Calculated properties

We ran CCSD(T)//ωB97X-D3(BJ) on the gas-phase dissociative ionization e⁻ + Ta(OH)3 → Ta(OH)2⁺ + OH + 2 e⁻ (remark: not checked against measurements; a ground state's spin is unsure) and found that its thermochemical threshold energy at 0 K is 12.35 eV.
We ran HISS + transition-state theory with a kT/h prefactor on a Si3≡C• dangling bond near the Al$_{2}$O$_{3}$/4H-SiC(0001) interface (1.0 Å into the 4H-SiC from interface 2, the C face, (000-1), of 4H-SiC against Al2O3, total charge 0, reaction: C-H → bare C + H in a nearby bond) (remark: one path at one site in one model; the bonds that change differ from those named; the same calculation in HSE06 missed its lab check) and found that its log10 of the zero-point-corrected forward rate per second (at 125 °C) is -27.0 and its log10 of the zero-point-corrected forward rate per second (at 400 °C) is -10.5.
We ran rev-vdW-DF2 on the dissociation of adsorbed CH$_{3}$NH$_{2}$ into adsorbed CH$_{3}$NH and H on Ru(10$\bar{1}$1) and found that its N-H distance in the transition state (breaking bond) is 1.41 Å, its magnitude of the transition state's imaginary frequency (rigid slab) is 1137 cm-1, its net Bader charge on the adsorbate in the transition state is -0.10 e and its zero-point correction to the forward barrier is -0.19 eV.
We ran r2SCAN+rVV10 on the reaction SiMe3(NMe2) → SiMe3* + NMe2* (dissociative adsorption) on bare Al(111) (1.10 nm² cell) and found that its zero-point correction to the activation barrier (from the adsorbed state) is -0.04 eV, its zero-point correction to the transition-state energy (relative to the separated reactants) is -0.06 eV, its zero-point correction to the adsorption energy before reaction is -0.01 eV and its zero-point correction to the reaction energy (from the separated reactants to the product) is -0.03 eV.